Computed values

When hexagonal Ti3Ta3Se8 (space group P-6) is calculated with r2SCAN+rVV10, the V/N is 21.2 Å^3/atom.
We ran HSE06 hybrid DFT on orthorhombic CsBaF3 (space group Pnma) and found that its calculated energy band gap is 7.73 eV.
When orthorhombic Na2CuP (space group Cmcm) is calculated with QSGW with the vertex, the minimum direct band gap from QSGW with vertex corrections is 1.90 eV.
When β-thorium tetrachloride is calculated with DFT (PBE), the ρ_calc is 4.36 g/cm^3, the energy above the convex hull of competing phases is 14 meV atom⁻¹ and the cohesion energy is 4.61 eV/atom. In the lab, it shows a density of 4.59 g/cm³ (tetragonal, 298 K) and a cohesive energy of 4.75 eV per atom (heats of formation).
When orthorhombic CoFeBO4 (space group Pnma) is calculated with r2SCAN meta-GGA, the ρ_calc is 4.96 g/cm^3, the energy above the convex hull of competing phases is 9 meV atom⁻¹ and the cohesion energy is 5.72 eV/atom.
We ran r2SCAN+rVV10 on tetragonal LiAgAl2S4 (space group I-4) and found that its ρ_calc is 3.04 g/cm^3, its energy above the convex hull of competing phases is 0 meV atom⁻¹ and its cohesion energy is 4.26 eV/atom.
We ran r2SCAN meta-GGA on hexagonal EuBeSi2N4 (space group P-62c) and found that its E_form is -1.43 eV/atom.
When tetragonal Ba5Pt2Tl (space group I4/mcm) is calculated with r2SCAN meta-GGA, the ρ_calc is 7.10 g/cm^3, the cohesion energy is 3.61 eV/atom and the D(EF) is 0.784 per eV per atom.
We ran HSE06 hybrid DFT on orthorhombic Ac2MgS4 (space group Pnma) and found that its calculated energy band gap is 3.93 eV.
When cotunnite strontium fluoride is calculated with r2SCAN meta-GGA, the ρ_calc is 4.74 g/cm^3, the energy above the convex hull of competing phases is 27 meV atom⁻¹ and the cohesion energy is 5.40 eV/atom. Experimentally, SrF2 (Fm-3m) has a density of 4.24 g/cm³ (293 K) and a cohesive energy of 367.1 kcal/mol, or 5.306 eV per atom.
We ran r2SCAN meta-GGA on tetragonal Li2CaSiO4 (lithium calcium silicate) (space group I-42m) and found that its shear modulus is 60 GPa and its Young's modulus of elasticity is 151 GPa.
We ran DFT (PBEsol) on ZrNi4Ru (space group F-43m) and found that its largest site-resolved magnetic moment is 0.57 μB, its volume magnetization μ0M is 0.31 T, its magnitude of the spin polarization at the Fermi level is 67 % and its magnetic energy difference ΔE = E_other − EFM (lowest-energy other order) is 5 meV per magnetic atom.
We ran r2SCAN+U on layered LiCrO2 (space group R-3m) and found that its FM stabilisation energy with both spin configurations on a common structure is -58.6 meV per magnetic atom, its change in ferromagnetic stabilization energy per 1% increase in volume is 3.68 meV per magnetic atom, its relative volume excess of the ferromagnetic state over the antiparallel spin state is 1.20 %, its local moment size ratio mFM/m_AFM is 1.02, its relative reduction in EFM − E_AFM at ΔV/V = +1% is 6.3 % and its E_↑↑ − E_↑↓ with the same cell and atomic positions for both spin configurations is 59 meV per magnetic atom.
We ran r2SCAN meta-GGA on Ra3CeNiO6 (space group R-3c) and found that its net magnetization is 0.00 μ_B/atom.
We ran HSE06 hybrid DFT on tetragonal TlPaOS2 (space group P4/nmm) and found that its calculated energy band gap is 0.24 eV.
We ran r2SCAN meta-GGA on orthorhombic LaPtSi2 (space group Cmcm) and found that its V/N is 19.7 Å^3/atom.
When tetragonal K3CoF6 (potassium hexafluorocobaltate(III)) (space group I4/m) (without spin polarization) is calculated with r2SCAN+U, the calculated energy band gap is 3.88 eV.
We ran r2SCAN+rVV10 on PbB2O3F2 (space group P21) and found that its shear modulus is 65 GPa and its Young's modulus of elasticity is 160 GPa.
We ran r2SCAN meta-GGA on orthorhombic Cs2ZnClF3 (space group Pnma) and found that its ρ_calc is 4.06 g/cm^3, its energy above the convex hull of competing phases is 37 meV atom⁻¹ and its cohesion energy is 3.57 eV/atom.
When NiAs-type manganese selenide (space group P63/mmc) is calculated with r2SCAN+rVV10, the net magnetization is 0.00 μ_B/atom.
When orthorhombic Rb2Ag2ZrS4 (space group C222) is calculated with r2SCAN+rVV10, the V/N is 26.9 Å^3/atom.
We ran r2SCAN meta-GGA on Sc2PtIn8 (space group P4/mmm) and found that its calculated energy band gap is 0.00 eV.
We ran r2SCAN meta-GGA on Sr2YReO6 double perovskite and found that its ρ_calc is 6.55 g/cm^3, its energy above the convex hull of competing phases is 19 meV atom⁻¹ and its cohesion energy is 6.13 eV/atom.
When orthorhombic Lu2Se3 (lutetium(III) selenide) (space group Pnma) is calculated with r2SCAN+rVV10, the V/N is 22.9 Å^3/atom.
When triclinic CsVSe2 (space group P-1) is calculated with r2SCAN meta-GGA, the V/N is 34.7 Å^3/atom.
When monoclinic LiHf2AsS3 (space group P21/m) is calculated with r2SCAN meta-GGA, the E_form is -1.54 eV/atom.
We ran r2SCAN meta-GGA on tetragonal CeNiBN (space group P4/nmm) and found that its ρ_calc is 7.68 g/cm^3, its energy above the convex hull of competing phases is -16 meV atom⁻¹, its cohesion energy is 6.01 eV/atom and its D(EF) is 0.54 per eV per atom.
When orthorhombic Bi2O2Se (bismuth oxyselenide) (space group Pnma) is calculated with HSE06 hybrid DFT, the calculated energy band gap is 2.02 eV.
We ran an optimally tuned hybrid with spin-orbit coupling on matlockite-type bismuth oxide iodide and found that its calculated energy band gap is 2.27 eV. Measurements on it find a band gap of 1.77 eV.
We ran r2SCAN meta-GGA on trigonal ScTi2CuB5 (space group P-3m1) and found that its E_form is -0.86 eV/atom.
When LaCeOs4 (space group R-3m) is calculated with r2SCAN meta-GGA, the shear modulus is 15 GPa and the Young's modulus of elasticity is 44 GPa.
We ran HSE06 hybrid DFT on hexagonal KPbAs (space group P63/mmc) and found that its calculated energy band gap is 0.46 eV.